| Formula | Space group | Case | Functional | Remark | (0/−1) charge transition level above the VBM [eV] | Pressure coefficient of the energy separation from the VBM up to the (0/-1) level [meV/GPa] | Pressure coefficient of the depth of the (0/-1) charge transition level below the conduction band edge [meV/GPa] |
|---|---|---|---|---|---|---|---|
| α-alumina | R$\bar{3}$c | $\mathrm{La_{Al}}$–$\mathrm{Mg_{Al}}$ complex, in its lowest form at each charge | DD-r2SCAN | not checked against measurements | 2.46 | 3 | 47 |